{"compound": "Sn2ZrTiO6 (tin zirconium titanium oxide)", "space_group": "P4mm", "method": "SCAN", "remark": "doubtful: it includes the strain energy of another functional's geometry", "E_f [eV per atom]": -2.60}
{"compound": "CdSnO2", "space_group": "P4mm", "method": "DFT-LDA", "remark": "doubtful: it includes the strain energy of another functional's geometry", "E_f [eV per atom]": -1.17}
{"compound": "PtCo3SnS2", "space_group": "R-3m", "method": "LDA (VWN)", "maximum site-projected spin moment [μ_B]": 0.706}
{"compound": "SnC2O6", "space_group": "C222", "method": "SCAN", "me* [m0]": 0.60}